DFT results

r²SCAN+D4 with independent particles and HSE06's gap, at long wavelengths predicts that ThTeI<sub>2</sub> in C2/m (gap: HSE06, wavelength: 589, thickness: 500) has a long-wavelength refractive index (IPA) of 2.64 and a static birefringence Δn (IPA) of 0.311.
r2SCAN meta-GGA predicts that ReTe<sub>2</sub> in Pa-3 has a largest atomic magnetic moment of 0.79 μ_B, a magnetisation μ<sub>0M</sub> of 0.17 T, an abs(P(E<sub>F</sub>)) of 93 % and a min(E<sub>non</sub>-FM) − E<sub>FM</sub> of 13 meV per magnetic atom.
HSE06 hybrid DFT predicts that Rb2InGaH4 in Amm2 has a calculated electronic band gap of 1.49 eV.
r2SCAN meta-GGA gives Ba<sub>2</sub>LaTaO<sub>6</sub> in C2/m a ρ of 7.08 g/cm^3 and an E<sub>coh</sub> of 6.68 eV per atom.
r2SCAN meta-GGA predicts that Mg<sub>2</sub>VO<sub>3</sub> in Cm has an average volume per atom of 9.5 Å³ per atom.
HSE06 hybrid DFT gives RbAgPdF<sub>6</sub> in F-43m a calculated electronic band gap of 1.89 eV.
r2SCAN meta-GGA gives alpha-AlF<sub>3</sub> a formation energy of -3.86 eV per atom. Experiment gives it a formation enthalpy of -1497 kJ/mol (single crystal, 298 K).
GGA-PBE gives PdTa<sub>2</sub>Se<sub>6</sub> in C2/m a formation energy of -0.70 eV per atom.
r2SCAN meta-GGA gives BaGeF<sub>6</sub> in R-3m a total magnetic moment per atom of 0.00 Bohr magnetons per atom.
r2SCAN meta-GGA gives HfPtGe in P-62m a ρ of 14.60 g/cm^3, an E<sub>coh</sub> of 6.22 eV per atom and a density of states at the Fermi level of 0.346 per eV per atom.
r2SCAN meta-GGA gives RbCuHfS<sub>3</sub> in Cmcm a ΔE<sub>rxn</sub> for S(s) loss of 1.73 eV per S atom and a first-step mass loss due to S release of 5.0 %.
GGA-PBE predicts that Os<sub>2</sub>WSi in Pnma has a formation energy of 0.02 eV per atom.